splitting of Zr(OH)2F-OZr(OH)3 (ZrO2 model cluster) at the Zr–O bond by H2O2 (its O–O bond remaining unbroken) under aqueous conditions, 3 additional explicit waters, etchant concentration 1 mol/L, via initial coordination of the entering group to the metal by ωB97M-V/SMD//B3LYP-D4 (remark: this method missed its lab check; includes the metal's uptake of water; the metal may hold too few waters; forms with a further bridge, which can be much lower, were left out) => electronic energy of INT3 with respect to the isolated reactants, target bond still intact and a new group other than water coordinated to the metal -175.6 kJ mol⁻¹, ΔE_elec(TS4), 2 H transfers, referenced to separated reactants -133.7 kJ mol⁻¹, electronic energy of the fourth intermediate relative to the separated reactants (with the bond whole and a new group other than water on the metal) -185.0 kJ/mol, electronic energy of the fifth transition state (Zr–O bond breaking) relative to the isolated reactants -134.2 kJ mol⁻¹, electronic energy change from the isolated reactants to the product complex -146.2 kJ mol⁻¹
POF3 adsorbed on Rh(100) by r2SCAN+rVV10//rev-vdW-DF2 (remark: the same calculation in rev-vdW-DF2 missed its lab check) => adsorption energy E_ads (negative = bound) -1.05 eV, formation energy w.r.t. H2O(g) + PH3(g) + HF(g) + H2(g) -3.09 eV
amorphous oxide of Ga and Zn in the atomic ratio 5:1, O atom (bonded to 2 Ga and 1 Zn; 3.83 Å from the defect) at an O vacancy (charge 0; the missing O was bonded to 2 Ga and 1 Zn; nearest metals Zn at 1.6 Å, Ga at 1.7 Å, Ga at 1.7 Å, Ga at 3.2 Å and Ga at 3.7 Å) by LAK on r2SCAN geometries (remark: such values missed their lab check; a learned potential made the glass) => ¹⁷O quadrupolar coupling constant C_Q 5.09 MHz
HfSiO4 (space group I4_1/amd, #141), F substitutional on O paired with an Al substitutional on Si (F_O–Al_Si), defect charge +1, electron spin 1/2, point symmetry ~C1 by r2SCAN on HSE06 geometries => total aluminum spin population -0.01 electrons, total fluorine spin population 0.00 electrons, total hafnium spin population -0.03 electrons, total oxygen spin population 1.04 electrons, total silicon spin population -0.01 electrons
Ti5Si3 (space group P6_3/mcm, #193), Ar trapped at a vacancy of Si, argon with 8 Ti in its first coordination shell by r2SCAN+rVV10 on rescaled r2SCAN geometries (remark: not checked against measurements) => binding energy of interstitial argon to the vacancy excluding ZPE (positive for attraction) 0.80 eV, Ar–vacancy binding energy (relative to interstitial Ar, positive for attraction, with r2SCAN ZPE correction) 0.81 eV
CuAl2 (space group I4/mcm, #140), Ru-O pair (Ru on Cu's site and interstitial O), θ-phase, 96 lattice sites per supercell, pair distance 3.19 Å, sharing 2 host neighbours, O sitting next to 4 Al atoms by PBEsol on rescaled r2SCAN geometries (remark: not checked against measurements; may not be converged with the k-mesh) => Eb (positive if bound) 0.005 eV
initially bare InP(110), after adsorbing 20.4 F per nm², removal of one surface atom as InF3(g), 1.47 nm² cell by r2SCAN+rVV10 (remark: not checked against measurements; a rebuilt layer, which a real surface needn't reach; an upper bound) => E_removal (easiest site found, any ligands from the surface) 4.04 eV
InGaZnO4 in a low-density amorphous state at 5.53 g/cm³, O atom (bonded to 1 In, 1 Ga and 1 Zn; 2.65 Å from the defect) at two interstitial H from a split H2 (charge 0; as one H on metal and a hydroxyl; the metals nearest to either H are Zn at 1.6 Å, Ga at 2.4 Å, Zn at 2.5 Å, Ga at 2.6 Å and Zn at 2.7 Å) by DFT-r2SCAN (remark: such values missed their lab check; a learned potential made the glass) => ¹⁷O quadrupolar coupling constant C_Q -4.36 MHz, EFG asymmetry parameter η 0.79